DFT results

formula & functional & shortest interatomic distance across the interface [angstrom] & interfacial dipole energy [eV] \\
\hline
NdHg(100)/CaMnO3(010) & r²SCAN+rVV10 & 2.32 & -2.72 \\
I4/mcm Ta2Ni(101) on Fm-3m ZrO2(110) & r²SCAN+rVV10 & 2.00 & 1.17 \\
Dy(10-11)/AgAlSe2(101) & r²SCAN+rVV10 & 2.69 & -0.998 \\
Ti(0001)/Rb2PbCl6(111) & r²SCAN+rVV10 & 2.43 & -0.194 \\